- O at the Σ17 (530)[001] symmetric tilt grain boundary in bcc Mo, one solute atom per 0.87 nm²: PBEsol (remark: the same calculation in r2SCAN missed its lab check) min E_seg vs. interstitial solute in bulk Mo (E_seg < 0: segregation favored) -2.23 eV
- N at the Mo(001)/TiN(001) coincidence interface, substitutional solute on the Mo sublattice at 1.3 Å from the interfacial plane, 0.79 nm² per solute, 8:9 supercell matching, rotation 45°, in-plane strain in TiN of -0.7% and -0.7%: r²SCAN (remark: not checked against measurements; an idealized interface, with no sites tried inside the TiN; the solute relaxes over 1 Å off that site) ΔE_seg from a bulk Mo interstitial site (negative = attractive) -1.85 eV
- interfacial H in the Mo(110)/N-TaN(0001) coincidence interface (N-terminated TaN, WC structure type), 1 solute per 1.05 nm², 15:14 surface unit cell match, twist angle 0.4°, TaN strain 1.4% and -0.7%: RPBE (remark: not checked against measurements; an idealized interface, with no sites tried inside the TaN) min E_seg vs. interstitial solute in bulk Mo (E_seg < 0: segregation favored) -0.77 eV
- interfacial C at coincident Mo(110)/w-AlN(000-1) (N-terminated), minimum-energy interstitial site, 1 solute atom/0.84 nm², supercell matching 6:5 surface cells, rotation θ = 19.5°, ε(AlN) = 1.4%, -0.6%: r²SCAN (remark: not checked against measurements; an idealized interface, with no sites tried inside the AlN) ΔE_seg from a bulk Mo interstitial site (negative = attractive) -1.10 eV